[r2SCAN+U] tetragonal Fe₂CoO₂F₄ [P4₂/mnm, tetragonal]: enthalpy of formation = -2.16 eV per atom
[r2SCAN+U] monoclinic magnesium chromite (MgCr₂O₄) [P2/m, monoclinic]: total magnetic moment per atom = 0.00 μB/atom